DFT results

crystal, system, functional, remark, result
InGaZnO4 with an amorphous structure, "O atom (bonded to 2 In and 2 Zn at 1.97 to 2.24 Å), pristine structure from quench run 1", HSE06 on r2SCAN geometries, such values missed their lab check; a learned potential made the glass, ¹⁷O quadrupolar coupling constant C_Q -3.53 MHz
amorphous InGaZnO_x (In/Ga/Zn molar ratio 4/2/3), "O atom (bonded to 2 In and 1 Zn; 3.50 Å from the defect) at interstitial H (charge -1; as H on metal; nearest metals In at 1.7 Å, In at 2.4 Å, In at 3.1 Å, Zn at 3.3 Å and Zn at 3.6 Å)", HSE06 on r2SCAN geometries, "such values missed their lab check; a learned potential made the glass; usually not the lowest form at this charge; the sign means little, as η is near 1", ¹⁷O quadrupolar coupling constant C_Q -3.51 MHz
amorphous InGaZnO_x (In/Ga/Zn molar ratio 2/1/1), "O atom (bonded to 3 In and 1 Zn; 2.82 Å from the defect) at an O vacancy holding two H (charge 0; as two H on metals; the missing O was bonded to 1 In, 1 Ga and 2 Zn; nearest metals In at 1.9 Å, Ga at 2.0 Å, Zn at 2.1 Å, Zn at 2.2 Å and Zn at 3.6 Å)", DFT-r2SCAN, such values missed their lab check; a learned potential made the glass, ¹⁷O quadrupolar coupling constant C_Q -2.04 MHz; EFG tensor asymmetry 0.27
a-In-Zn-O (cation ratio In:Zn = 2:1), "O atom (bonded to 3 In; 3.85 Å from the defect) at interstitial H (charge -1; as H on metal; nearest metals Zn at 1.7 Å, In at 1.8 Å, Zn at 3.0 Å, In at 3.2 Å and In at 3.3 Å)", HSE06 on r2SCAN geometries, such values missed their lab check; a learned potential made the glass; usually not the lowest form at this charge, ¹⁷O quadrupolar coupling constant C_Q 2.82 MHz
amorphous InGaZnO_x (In/Ga/Zn molar ratio 1/1/2), "O atom (bonded to 4 Zn; 3.57 Å from the defect) at an O vacancy holding one H (charge -1; as H on metal; the missing O was bonded to 2 In and 2 Zn; nearest metals In at 1.7 Å, Zn at 1.9 Å, Zn at 2.0 Å, Zn at 2.6 Å and Zn at 3.3 Å)", HSE06 on r2SCAN geometries, "such values missed their lab check; a learned potential made the glass; it may ionize in a larger cell; metals trap two of the electrons, and in HSE06 such forms are almost never as stable as charge +1; includes a lasting rearrangement of the glass", ¹⁷O quadrupolar coupling constant C_Q 3.70 MHz
amorphous In2O3, "O atom (bonded to 3 In; to 4 In without the defect; 1.56 Å from the defect) at interstitial H (charge -1; as a hydroxyl; nearest metals In at 2.4 Å, In at 2.5 Å, In at 2.6 Å, In at 2.8 Å and In at 3.1 Å)", DFT-r2SCAN, "such values missed their lab check; a learned potential made the glass; the structure isn't a minimum in HSE06; metals trap two of the electrons, and in HSE06 such forms are almost never as stable as charge +1; includes a lasting rearrangement of the glass", ¹⁷O quadrupolar coupling constant C_Q 2.94 MHz; EFG tensor asymmetry 0.52
amorphous InGaZnO_x (In/Ga/Zn molar ratio 3/2/1), "O atom (bonded to 1 In, 2 Ga and 1 Zn at 1.91 to 2.12 Å), pristine structure from quench run 1", DFT-r2SCAN, such values missed their lab check; a learned potential made the glass, ¹⁷O quadrupolar coupling constant C_Q 2.53 MHz; EFG tensor asymmetry 0.42
amorphous InGaZnO_x (In/Ga/Zn molar ratio 2/1/3), "O atom (bonded to 2 In and 1 Ga; 3.87 Å from the defect) at interstitial H (charge +1; as a hydroxyl; nearest metals Zn at 2.3 Å, Zn at 2.3 Å, Zn at 2.7 Å, Zn at 2.7 Å and Ga at 2.8 Å)", LAK on r2SCAN geometries, such values missed their lab check; a learned potential made the glass, ¹⁷O quadrupolar coupling constant C_Q 5.22 MHz